Calculations on G-phase Hf6Co16Ge7 with r²SCAN yield a mean imaginary relative permittivity ε″ due to interband transitions in the 800–2500 nm range of 43.8, an average C_abs/V of a small sphere in water (λ = 700–1350 nm) of 4.0 μm² per μm³ and an average C_abs/V of a small sphere in water (λ = 400–700 nm) of 13.0 μm² per μm³.